Computed values

Compound, Space group, Method, Remark, Mixing energy relative to Ba3RuSb2O6 and Sr3RuSb2O6 in the P-3m1 structure [meV per atom]
Ba2SrRuSb2O6, P-3m1, OFR2, doubtful: it includes the strain energy of another functional's geometry, -5.497